crystal  space group  system  method  remark  net magnetization [Bohr magnetons per atom]
Ru2Co3  C2/m  -  rVV10  -  0.83
tetragonal GdSeF  P4/nmm  -  PBEsol+U  -  2.33
tetragonal NbFe2  I4/mmm  -  GGA-PBEsol  -  1.18
tetragonal Fe2Ni3Ag  P4/mmm  -  MS1  -  1.28
trigonal SrCuO6I  P312  uniaxial [1-100] strain of -0.75%  PBEsol+SOC  -  0.22
1T-VS2  P-3m1  -  LDA  -  0.00
rhombohedral Zr2VAl3  R-3m  uniaxial [0001] strain of +2.4%  MS2  -  0.26
monoclinic Zr3Ir6FeCo2  C2/m  -  vdW-DF-cx  not the ground state  0.18
CaMnCl6  C2  -  LDA+U  -  0.38
TiPt2Ni  P4/mmm  on the lattice of ZrPt2Ni  optPBE-vdW  -  0.00
trigonal CrHfAs2  P-3m1  (0001) plane strained biaxially by -2%  HSE06  -  0.00
orthorhombic GeCu2O4  Fddd  (110) plane strained biaxially by +2%  HISS  -  0.00